Computed values

According to HSE06, the point defect Sc_Hf in monoclinic hafnium(IV) oxide (net spin 1 μB at charge 0 and 0 μB at charge -1) (remark: the same atoms are lower as another defect; from an extrapolated curve; such values missed their lab check) has a Franck–Condon shift dFC in charge state 0, from the geometry of charge state -1 of 1.03 eV and a Huang–Rhys factor for lattice relaxation after the charge-state change -1 → 0, evaluated in charge state 0 of 30.
According to HISS, Be on Si's site in alpha-quartz SiO2 (P3221) (net spin 0 μB at charge 0 and 1 μB at charge -1) (remark: the spin is unsure; a lower electronic state was found; such values missed their lab check) has a Franck–Condon shift dFC in charge state 0, from the geometry of charge state -1 of 3.15 eV and a Franck–Condon shift dFC in charge state -1, from the geometry of charge state 0 of 5.29 eV.
According to r2SCAN, the point defect Se_N in β-trisilicon tetranitride (on the N site with 3 Si neighbours at a mean 1.73 Å, net spin 0 μB at charge +1 and 1 μB at charge 0, in a metastable form at charge +1) (remark: one charge is never the lowest (negative U); from an extrapolated curve; such values missed their lab check) has a Franck–Condon shift dFC in charge state 0, from the geometry of charge state +1 of 2.15 eV.
According to HISS, Ca on Ga's site next to a vacancy of N in wurtzite GaN (P63mc) (net spin 0 μB at charge +2 and 1 μB at charge +1) (remark: such values missed their lab check) has a Franck–Condon shift dFC in charge state +2, from the geometry of charge state +1 of 0.91 eV, a Huang–Rhys factor for lattice relaxation after the charge-state change +1 → +2, evaluated in charge state +2 of 38, a ħΩ (charge +2, +2/+1 configuration coordinate) of 21 meV, a Franck–Condon shift dFC in charge state +1, from the geometry of charge state +2 of 0.97 eV, a Huang–Rhys factor for lattice relaxation after the charge-state change +2 → +1, evaluated in charge state +1 of 38 and a ħΩ (charge +1, +2/+1 configuration coordinate) of 23 meV.
According to HISS, the point defect Y_i in c-elemental silicon (net spin 0 μB at charge +3 and 1 μB at charge +2) (remark: such values missed their lab check) has a Franck–Condon shift dFC in charge state +3, from the geometry of charge state +2 of 0.08 eV, a Huang–Rhys factor for lattice relaxation after the charge-state change +2 → +3, evaluated in charge state +3 of 2.4, a ħΩ (charge +3, +3/+2 configuration coordinate) of 31 meV, a Franck–Condon shift dFC in charge state +2, from the geometry of charge state +3 of 0.07 eV, a Huang–Rhys factor for lattice relaxation after the charge-state change +3 → +2, evaluated in charge state +2 of 2.3 and a ħΩ (charge +2, +3/+2 configuration coordinate) of 31 meV.
According to r2SCAN, the point defect Be_C in 4H-carborundum (on the quasi-cubic site of C, net spin 3 μB at charge +1 and 2 μB at charge 0) (remark: one charge is never the lowest (negative U); the same atoms are lower as another defect; the spin is unsure; such values missed their lab check) has a Franck–Condon shift dFC in charge state +1, from the geometry of charge state 0 of 0.41 eV, a Huang–Rhys factor for lattice relaxation after the charge-state change 0 → +1, evaluated in charge state +1 of 7.4, a ħΩ (charge +1, +1/0 configuration coordinate) of 47 meV, a Franck–Condon shift dFC in charge state 0, from the geometry of charge state +1 of 0.42 eV, a Huang–Rhys factor for lattice relaxation after the charge-state change +1 → 0, evaluated in charge state 0 of 7.6 and a ħΩ (charge 0, +1/0 configuration coordinate) of 48 meV.